Simulation summary

Task: estimate the r²SCAN result for a Si dangling bond (backed by three C) with P in place of the Si near the interface of SiO2 on the polar faces of 4H-SiC (0.8 Å into the 4H-SiC from interface 1, the Si face, (0001), of 4H-SiC against SiO2) (remark: one site in one model; shallow levels aren't counted).
Answer: trap charge state in equilibrium with E_F at E_v of 4H-SiC 1 e and thermodynamically stable charge state with the Fermi level at the 4H-SiC CBM 0.00 e